How well do first-principles methods describe Na2NiFeF7 weberite?

### Curie temperature
| source | value | notes |
|---|---|---|
| lab | 90 K | weberite type |
| lab | 88 K | weberite |
| r²SCAN+U | 87 K | calculated |

### Curie-Weiss temperature
| source | value | notes |
|---|---|---|
| lab | -50 K | - |
| r²SCAN+U | -117 K | calculated |

### Net moment
| source | value | notes |
|---|---|---|
| lab | 0.136 μB | saturation moment per atom, weberite, 4.2 K |
| r²SCAN+U | 0.273 μB/atom | calculated |